Simulation summary

- CdSe in I4/m, #87: HSE06 crystallographic density Dx 4.601 g cm⁻³, mean distance to the closest neighbouring atom 2.607 Å, a-axis lattice constant 11.23 Å, c lattice constant 4.380 Å, mean Se-site bond distance (CN = 4) 2.673 Å; vs experiment: CdSe (P63mc): density 5.66 g/cm³
- MoNb2N3 in Cm, #8: r²SCAN crystallographic density Dx 8.465 g cm⁻³, mean distance to the closest neighbouring atom 2.201 Å, a-axis lattice constant 7.632 Å, cell parameter along the b axis 2.928 Å, c lattice constant 5.815 Å, conventional-cell β 102.2 deg
- ScNbV4 in F-43m, #216: r²SCAN crystallographic density Dx 6.021 g cm⁻³, mean distance to the closest neighbouring atom 2.699 Å, a-axis lattice constant 7.223 Å, mean Nb-site bond distance (CN = 16) 3.028 Å
- HfTe in I41md, #109: r²SCAN crystallographic density Dx 10.81 g cm⁻³, mean distance to the closest neighbouring atom 2.890 Å, a-axis lattice constant 3.789 Å, c lattice constant 13.09 Å, closest interatomic contact involving hafnium 2.890 Å
- BaCuBi in P-6m2, #187: r²SCAN crystallographic density Dx 7.334 g cm⁻³, mean distance to the closest neighbouring atom 3.017 Å, a-axis lattice constant 4.683 Å, c lattice constant 4.885 Å, mean Bi-site bond distance (CN = 3) 2.704 Å
- BiAlS3 in P21/m, #11: r²SCAN crystallographic density Dx 4.645 g cm⁻³, mean distance to the closest neighbouring atom 2.473 Å, a-axis lattice constant 6.033 Å, cell parameter along the b axis 3.658 Å, c lattice constant 11.00 Å, conventional-cell β 102.0 deg
- ScMnCo4 in F-43m, #216: PBEsol crystallographic density Dx 7.493 g cm⁻³, mean distance to the closest neighbouring atom 2.490 Å, a-axis lattice constant 6.676 Å, mean Sc-site bond distance (CN = 16) 2.799 Å
- Sr2TiGaN in P4/mmm, #123: r²SCAN crystallographic density Dx 4.309 g cm⁻³, mean distance to the closest neighbouring atom 2.562 Å, a-axis lattice constant 5.440 Å, c lattice constant 3.996 Å, mean Ti-site bond distance (CN = 2) 1.998 Å
- Ti2WB6 in R-3m, #166: r²SCAN crystallographic density Dx 7.465 g cm⁻³, mean distance to the closest neighbouring atom 1.954 Å, a-axis lattice constant 5.264 Å, c lattice constant 9.579 Å, mean Ti-site bond distance (CN = 12) 2.371 Å
- Ti4NiCu3 in P4mm, #99: r²SCAN crystallographic density Dx 6.584 g cm⁻³, mean distance to the closest neighbouring atom 2.551 Å, a-axis lattice constant 4.351 Å, c lattice constant 5.873 Å, mean Ni-site bond distance (CN = 14) 2.760 Å
- TaMnS4 in P2/m, #10: r2SCAN+rVV10 crystallographic density Dx 5.037 g cm⁻³, mean distance to the closest neighbouring atom 2.406 Å, mean separation ⟨d⟩ between manganese and its 6 closest neighbors 2.418 Å, mean separation ⟨d⟩ between tantalum and its 6 closest neighbors 2.446 Å
- RbNiBiF6 in P3, #143: HSE06 crystallographic density Dx 4.639 g cm⁻³, mean distance to the closest neighbouring atom 2.132 Å, a-axis lattice constant 5.748 Å, c lattice constant 5.844 Å, mean Bi-site bond distance (CN = 6) 2.266 Å
- ZnCdSn2Sb4 in I-4: r²SCAN crystallographic density Dx 5.636 g cm⁻³, mean distance to the closest neighbouring atom 2.723 Å, a-axis lattice constant 6.431 Å, c lattice constant 12.86 Å, mean Zn-site bond distance (CN = 4) 2.659 Å
- Na2MgH4 in I4/mmm: PBEsol crystallographic density Dx 1.440 g cm⁻³, mean distance to the closest neighbouring atom 2.015 Å, a-axis lattice constant 3.775 Å, c lattice constant 12.02 Å, mean Na-site bond distance (CN = 9) 2.595 Å
- Hf2ZnNi3Al2 in P-4m2: r²SCAN crystallographic density Dx 9.505 g cm⁻³, mean distance to the closest neighbouring atom 2.628 Å, a-axis lattice constant 4.315 Å, c lattice constant 6.122 Å, mean Zn-site bond distance (CN = 8) 2.672 Å
- Rb2PbF2Cl2 in I4/mmm, #139: HSE06 crystallographic density Dx 4.045 g cm⁻³, mean distance to the closest neighbouring atom 2.812 Å, a-axis lattice constant 4.825 Å, c lattice constant 17.18 Å, mean Rb-site bond distance (CN = 9) 3.405 Å